Simulation summary

Calculations on a two-dimensional (2D) nanosheet of SbNbTe4 (+1% uniaxial strain in its plane, at right angles to a shortest lattice vector) with PET-OMat-S (machine-learned potential) yield an elastic strain energy of 0.275 meV per atom and an in-plane uniaxial stress (+ tensile, − compressive) of 0.215 N/m.
Calculations on GaBNP [P-6m2, #187] (+2.4% biaxial strain in the (0001) plane) with RPBE+D3 yield an elastic strain energy of 28.80 meV per atom and a mean in-plane stress σ_∥ (positive = tensile) of 11.89 GPa.
Calculations on CrO3 (chromium trioxide) [Ama2, #40] (-1.2% biaxial strain in the (001) plane) with PET-OMat-S+D3(BJ) (machine-learned potential) yield an elastic strain energy of 0.831 meV per atom and a mean in-plane stress σ_∥ (positive = tensile) of -0.755 GPa.
With PBE+U, we obtain for a two-dimensional (2D) nanosheet of ZnMgAsCl (+1% biaxial strain in its plane) an elastic strain energy of 1.723 meV per atom and a mean normal membrane stress (tension positive) of 0.855 N/m.
With GFN1-xTB (tight binding), we obtain for AlGaIn6N8 [P3m1, #156] (+3% biaxial strain in the (0001) plane, other dimensions held) an elastic strain energy of 15.92 meV per atom and a mean in-plane stress σ_∥ (positive = tensile) of 4.986 GPa.
Calculations on AuAg3Mg4 [Im-3m, #229] (-1.5% biaxial strain in the (001) plane) with DFT (PBEsol) (remark: doubtful: the k-mesh, or the interpolation on it, may be too coarse) yield an elastic strain energy of 2.359 meV per atom and a mean in-plane stress σ_∥ (positive = tensile) of -0.942 GPa.
With PBE+D3(BJ), we obtain for ReMo3S6Se2 [P3m1, #156] (+4.5% biaxial strain in the (0001) plane, other dimensions held) an elastic strain energy of 42.65 meV per atom and a mean in-plane stress σ_∥ (positive = tensile) of 7.730 GPa.
With SevenNet-l3i5 (machine-learned potential), we obtain for FeCuCa2O4 [P4/mmm, #123] (+2.4% biaxial strain in the (001) plane) an elastic strain energy of 16.35 meV per atom and a mean in-plane stress σ_∥ (positive = tensile) of 8.566 GPa.
With Stillinger-Weber (force field), we obtain for a two-dimensional (2D) nanosheet of MoWTe4 (+3% uniaxial strain along a shortest lattice vector) an elastic strain energy of 8.185 meV per atom and an in-plane uniaxial stress (+ tensile, − compressive) of 2.336 N/m.
With SevenNet-l3i5 (machine-learned potential), we obtain for a sheet of HfTiSe2Te2 (+1% uniaxial strain along a shortest lattice vector) an elastic strain energy of 0.499 meV per atom and an in-plane uniaxial stress (+ tensile, − compressive) of 0.382 N/m.
Calculations on InSc2YN4 [P2/m, #10] (+0.75% biaxial strain in the (001) plane) with MACE-MPA-0 (machine-learned potential) yield an elastic strain energy of 1.803 meV per atom and a mean in-plane stress σ_∥ (positive = tensile) of 2.987 GPa.
Calculations on NbTiSr2O6 [I4/m, #87] (-3% biaxial strain in the (001) plane) with MACE-MPA-0 (machine-learned potential) yield an elastic strain energy of 22.13 meV per atom and a mean in-plane stress σ_∥ (positive = tensile) of -9.560 GPa.
Calculations on Sn3SiO8 [Cmmm] (+3% biaxial strain in the (100) plane) with PBE+D3(BJ) yield an elastic strain energy of 28.23 meV per atom and a mean in-plane stress σ_∥ (positive = tensile) of 12.34 GPa.
With SevenNet-l3i5 (machine-learned potential), we obtain for CdZnSSe [Pmm2] (+1% biaxial strain in the (010) plane) an elastic strain energy of 1.345 meV per atom and a mean in-plane stress σ_∥ (positive = tensile) of 0.866 GPa.
Calculations on Pb5SiC2 [P3m1, #156] (+0.75% biaxial strain in the (0001) plane) with SevenNet-0 (machine-learned potential) yield an elastic strain energy of 0.713 meV per atom and a mean in-plane stress σ_∥ (positive = tensile) of 0.620 GPa.
With MACE-MPA-0+D3(BJ) (machine-learned potential), we obtain for Cs2PbO3 [Cmcm] (+1% biaxial strain in the (001) plane) an elastic strain energy of 1.137 meV per atom and a mean in-plane stress σ_∥ (positive = tensile) of 0.777 GPa.
With revPBE, we obtain for a two-dimensional (2D) nanosheet of Ge2SSe (+2.4% biaxial strain in its plane) (remark: doubtful: it relaxed to a cell whose proportions differ from the given one's by over 8%) an elastic strain energy of 4.690 meV per atom and a mean normal membrane stress (tension positive) of 0.709 N/m.
With MACE-MPA-0 (machine-learned potential), we obtain for Pt3PdSi4 [Amm2, #38] (-1% uniaxial strain along [010]) an elastic strain energy of 0.547 meV per atom and a stress along the uniaxial loading direction (positive for tension) of -1.223 GPa.
With PET-OMAD-S (machine-learned potential), we obtain for L12 AuPd3 (+1% biaxial strain in the (110) plane) an elastic strain energy of 2.079 meV per atom and a mean in-plane stress σ_∥ (positive = tensile) of 2.239 GPa.
Calculations on TaO2F [P42/mmc] (-0.8% biaxial strain in the (100) plane) with PET-MAD-S 1.6 (machine-learned potential) yield an elastic strain energy of 3.521 meV per atom and a mean in-plane stress σ_∥ (positive = tensile) of -4.784 GPa.
With revPBE+D3(BJ), we obtain for zinc-blende germanium carbide [F-43m, #216] (-1% biaxial strain in the (001) plane) an elastic strain energy of 2.752 meV per atom and a mean in-plane stress σ_∥ (positive = tensile) of -3.780 GPa.
With DFT (LDA), we obtain for SiC (silicon carbide) [P-6m2, #187] (+3.6% biaxial strain in the (0001) plane, other dimensions held) an elastic strain energy of 71.90 meV per atom and a mean in-plane stress σ_∥ (positive = tensile) of 21.96 GPa.
With GFN1-xTB (tight binding), we obtain for Sn2Si3Ge5 [R3m, #160] (-2.25% biaxial strain in the (11-20) plane) an elastic strain energy of 9.261 meV per atom and a mean in-plane stress σ_∥ (positive = tensile) of -2.591 GPa.
With PBE+D3(BJ), we obtain for MoWS3Se [P3m1, #156] (-1.5% uniaxial strain along [0001]) an elastic strain energy of 1.064 meV per atom and a stress along the uniaxial loading direction (positive for tension) of -1.141 GPa.